- NiGeSe [P21/c, No. 14]: r2SCAN meta-GGA main component V_zz of the EFG tensor at Ni -0.71 ×10²¹ V/m², Ni-site field-gradient asymmetry parameter 0.56, magnitude of the Ni quadrupole coupling constant 2.78 MHz, highest Ni NQR frequency 1.46 MHz, main component V_zz of the EFG tensor at Ge 10.7 ×10²¹ V/m², Ge-site field-gradient asymmetry parameter 0.44
- AlCo9V2 [P4/mmm, No. 123]: r2SCAN meta-GGA main component V_zz of the EFG tensor at V 0.31 ×10²¹ V/m², V-site field-gradient asymmetry parameter 0.00, magnitude of the V quadrupole coupling constant 0.386 MHz, highest V NQR frequency 0.083 MHz, main component V_zz of the EFG tensor at Al 0.17 ×10²¹ V/m², Al-site field-gradient asymmetry parameter 0.00
- ErMoO4F [P21/c]: r2SCAN meta-GGA main component V_zz of the EFG tensor at Mo 5.76 ×10²¹ V/m², Mo-site field-gradient asymmetry parameter 0.76, magnitude of the Mo quadrupole coupling constant 3.07 MHz, highest Mo NQR frequency 0.844 MHz, main component V_zz of the EFG tensor at F -2.87 ×10²¹ V/m², F-site field-gradient asymmetry parameter 0.71
- Sn3Sc2 [Fdd2, No. 43]: r2SCAN meta-GGA main component V_zz of the EFG tensor at Sc -0.97 ×10²¹ V/m², Sc-site field-gradient asymmetry parameter 0.83, magnitude of the Sc quadrupole coupling constant 5.17 MHz, highest Sc NQR frequency 1.03 MHz
- Na4HgP2 [R-3m]: r2SCAN+rVV10 main component V_zz of the EFG tensor at P 6.23 ×10²¹ V/m², P-site field-gradient asymmetry parameter 0.00
- RbLi2O3H3 [P21/m, No. 11]: r2SCAN meta-GGA main component V_zz of the EFG tensor at Rb 0.97 ×10²¹ V/m², Rb-site field-gradient asymmetry parameter 0.48, magnitude of the Rb quadrupole coupling constant 3.12 MHz, highest Rb NQR frequency 1.62 MHz, main component V_zz of the EFG tensor at Li 0.12 ×10²¹ V/m², Li-site field-gradient asymmetry parameter 0.98
- KInS2 [R-3m]: r2SCAN meta-GGA main component V_zz of the EFG tensor at K -2.24 ×10²¹ V/m², K-site field-gradient asymmetry parameter 0.00, magnitude of the K quadrupole coupling constant 3.27 MHz, highest K NQR frequency 1.64 MHz, main component V_zz of the EFG tensor at In 1.94 ×10²¹ V/m², In-site field-gradient asymmetry parameter 0.00
- MgY3N [R-3c, No. 167]: r2SCAN meta-GGA main component V_zz of the EFG tensor at Y -12.9 ×10²¹ V/m², Y-site field-gradient asymmetry parameter 0.05, main component V_zz of the EFG tensor at Mg -0.14 ×10²¹ V/m², Mg-site field-gradient asymmetry parameter 0.00, magnitude of the Mg quadrupole coupling constant 0.677 MHz, highest Mg NQR frequency 0.203 MHz
- NbAg3S4 [Pmn21, No. 31]: r2SCAN meta-GGA main component V_zz of the EFG tensor at Nb 0.53 ×10²¹ V/m², Nb-site field-gradient asymmetry parameter 0.10, magnitude of the Nb quadrupole coupling constant 4.13 MHz, highest Nb NQR frequency 0.687 MHz
- AlIn2MgBa [I-4m2, No. 119]: r2SCAN meta-GGA main component V_zz of the EFG tensor at Al -0.96 ×10²¹ V/m², Al-site field-gradient asymmetry parameter 0.00, magnitude of the Al quadrupole coupling constant 3.41 MHz, highest Al NQR frequency 1.02 MHz
- ordered Mg0.8Zn0.2Ag [P4/mmm, No. 123]: r2SCAN meta-GGA main component V_zz of the EFG tensor at Zn -0.63 ×10²¹ V/m², Zn-site field-gradient asymmetry parameter 0.00, magnitude of the Zn quadrupole coupling constant 1.86 MHz, highest Zn NQR frequency 0.559 MHz
- Ga3Zn4CuBa2 [P-4m2, No. 115]: r2SCAN meta-GGA main component V_zz of the EFG tensor at Ba -3.62 ×10²¹ V/m², Ba-site field-gradient asymmetry parameter 0.45, magnitude of the Ba quadrupole coupling constant 20.6 MHz, highest Ba NQR frequency 10.7 MHz, main component V_zz of the EFG tensor at Cu 5.17 ×10²¹ V/m², Cu-site field-gradient asymmetry parameter 0.00
- Sc3Co7Al2 [R-3m]: r2SCAN meta-GGA main component V_zz of the EFG tensor at Al -2.59 ×10²¹ V/m², Al-site field-gradient asymmetry parameter 0.00, magnitude of the Al quadrupole coupling constant 9.18 MHz, highest Al NQR frequency 2.75 MHz
- CsGaMo2O8 [P-3m1]: r2SCAN meta-GGA main component V_zz of the EFG tensor at Cs -3.27 ×10²¹ V/m², Cs-site field-gradient asymmetry parameter 0.00, magnitude of the Cs quadrupole coupling constant 0.271 MHz, highest Cs NQR frequency 0.058 MHz, main component V_zz of the EFG tensor at Ga -0.24 ×10²¹ V/m², Ga-site field-gradient asymmetry parameter 0.00
- MnRhAu2 [P4/mmm]: r2SCAN meta-GGA main component V_zz of the EFG tensor at Mn 1.88 ×10²¹ V/m², Mn-site field-gradient asymmetry parameter 0.00, magnitude of the Mn quadrupole coupling constant 15.0 MHz, highest Mn NQR frequency 4.51 MHz, main component V_zz of the EFG tensor at Rh -1.60 ×10²¹ V/m², Rh-site field-gradient asymmetry parameter 0.00
- BeAg2SiS4 [I-4, No. 82]: r2SCAN meta-GGA main component V_zz of the EFG tensor at S 9.92 ×10²¹ V/m², S-site field-gradient asymmetry parameter 0.38, magnitude of the S quadrupole coupling constant 16.7 MHz, highest S NQR frequency 8.53 MHz
- EuGa2Br8 [C2/m]: r2SCAN+rVV10 main component V_zz of the EFG tensor at Eu 7.77 ×10²¹ V/m², Eu-site field-gradient asymmetry parameter 0.94, magnitude of the Eu quadrupole coupling constant 170 MHz, highest Eu NQR frequency 45.3 MHz, main component V_zz of the EFG tensor at Ga -3.68 ×10²¹ V/m², Ga-site field-gradient asymmetry parameter 0.21
- In2EuP2 [P63/mmc, No. 194]: r2SCAN+rVV10 main component V_zz of the EFG tensor at Eu 3.01 ×10²¹ V/m², Eu-site field-gradient asymmetry parameter 0.00, magnitude of the Eu quadrupole coupling constant 65.8 MHz, highest Eu NQR frequency 19.7 MHz, main component V_zz of the EFG tensor at In -10.2 ×10²¹ V/m², In-site field-gradient asymmetry parameter 0.00
- LiGe3SbTe5 [R3m, No. 160]: r2SCAN+rVV10 main component V_zz of the EFG tensor at Li 0.006 ×10²¹ V/m², Li-site field-gradient asymmetry parameter 0.00, magnitude of the Li quadrupole coupling constant 0.0059 MHz, highest Li NQR frequency 0.003 MHz, main component V_zz of the EFG tensor at Sb 3.25 ×10²¹ V/m², Sb-site field-gradient asymmetry parameter 0.00
- AgNi4La2As3 [P-4m2, No. 115]: r2SCAN meta-GGA main component V_zz of the EFG tensor at La 1.51 ×10²¹ V/m², La-site field-gradient asymmetry parameter 0.33, magnitude of the La quadrupole coupling constant 7.52 MHz, highest La NQR frequency 1.59 MHz, main component V_zz of the EFG tensor at Ag 6.40 ×10²¹ V/m², Ag-site field-gradient asymmetry parameter 0.00
- Hf2Ru5SiB2 [P4/mbm]: r2SCAN meta-GGA main component V_zz of the EFG tensor at Hf -13.4 ×10²¹ V/m², Hf-site field-gradient asymmetry parameter 0.01, magnitude of the Hf quadrupole coupling constant 1092 MHz, highest Hf NQR frequency 234 MHz, main component V_zz of the EFG tensor at Si 2.57 ×10²¹ V/m², Si-site field-gradient asymmetry parameter 0.00
- NaZn5 [P6/mmm]: r2SCAN meta-GGA main component V_zz of the EFG tensor at Na 0.36 ×10²¹ V/m², Na-site field-gradient asymmetry parameter 0.00, magnitude of the Na quadrupole coupling constant 0.911 MHz, highest Na NQR frequency 0.456 MHz
- Bi3CmRu4O14 [R-3m]: r2SCAN meta-GGA main component V_zz of the EFG tensor at Bi -11.8 ×10²¹ V/m², Bi-site field-gradient asymmetry parameter 0.78, magnitude of the Bi quadrupole coupling constant 121 MHz, highest Bi NQR frequency 19.1 MHz
- Hg2AuInS4 [I-42m]: r2SCAN+rVV10 main component V_zz of the EFG tensor at In -0.17 ×10²¹ V/m², In-site field-gradient asymmetry parameter 0.00, magnitude of the In quadrupole coupling constant 3.23 MHz, highest In NQR frequency 0.538 MHz, main component V_zz of the EFG tensor at S 2.58 ×10²¹ V/m², S-site field-gradient asymmetry parameter 0.84